At the rev-vdW-DF2 level, NH2NH adsorbed on Mo(321) precovered with 1.2 PhEt per nm² (1.67 nm² cell, PhEt: ethylbenzene) shows a shortest N–Mo bond length between adsorbate and surface of 2.17 Å, a d(N–H) in the adsorbate of 1.03 Å and a d(N–N) in the adsorbate of 1.46 Å.